DFT results

[r2SCAN on HSE06 geometries] periclase (MgO), Co(Mg), charge -1, spin 1, about Oh symmetry, nucleus: Mg with 6 O at 2.01 to 2.11 Å, 4.22 Å from the atom with the most spin, mean of 6 alike (remark: the isotropic part lacks core polarization): ²⁵Mg Fermi contact term a_iso = -1.13 MHz, ²⁵Mg axial hyperfine parameter b (A∥ = a + 2b) = -0.13 MHz
[DD-PBE0 on HSE06 geometries] α-Al2O3 (R-3c, no. 167), Cu(i)–Mg(Al) pair, charge +1, spin 1/2, about C1 symmetry, nucleus: Mg with 6 O at 1.91 to 2.08 Å and 1 Cu at 2.20 Å, part of the defect, 2.2 Å from the atom with the most spin (remark: the isotropic part lacks core polarization): ²⁵Mg Fermi contact term a_iso = 1.36 MHz, ²⁵Mg axial hyperfine parameter b (A∥ = a + 2b) = -0.24 MHz